DFT results

We ran revPBE0 on Ca6O8Ti (Fm-3m) and found that its calculated widest band gap in the vicinity of the Fermi level is 5.958 eV and its calculated E_LUMO − E_HOMO is 5.958 eV.
When potassium aurate (Cmcm) is calculated with HSE06, the calculated band gap Eg is 3.31 eV.
When a neutral Sc-on-vanadium antisite in O4ScVZn (Imma) (supercell size: 28 atoms) is calculated with r2SCAN (remark: doubtful: the cells may be in different spin or electronic states, so their differences needn't come from the stated change), the density of states within about 0.4 eV of the Fermi energy is 0.087 states/eV per atom.
We ran r2SCAN+SOC on a (010)-oriented surface of Au5Pt (Cmmm) (film 6.0 angstroms in thickness) and found that its E_vac − EF is 5.15 eV.
We ran HSEsol on a (100)-oriented surface of AlCaZn3 (I4mm) (film 8.3 angstroms in thickness) (remark: doubtful: it includes the strain energy of another functional's geometry) and found that its specific surface energy is 1.05 J/m^2.
We ran PBEsol on O8TiV3 (P1) (remark: doubtful: it relaxed to a cell whose proportions differ from the given one's by over 8%) and found that its density of states within about 0.4 eV of the Fermi energy is 0.423 states/eV per atom, its spin polarisation near the Fermi level is 84.29 % and its highest spin moment of any atom is 0.848 μ_B.
When a substitutional Sc impurity at the Zr site (site 2 of 2) in CrHf2N6Zr3 (P-3m1) (1 of 9 replaced) is calculated with HSE06 (remark: doubtful), the net magnetic moment of the simulation cell (spin only) is 5.402 μ_B.
When the neutral Cd vacancy (site 4 of 4) in Cd2MgS2Se (Cm) (supercell size: 36 atoms) is calculated with HSE06, the calculated widest band gap in the vicinity of the Fermi level is 2.245 eV and the calculated E_LUMO − E_HOMO is 2.245 eV.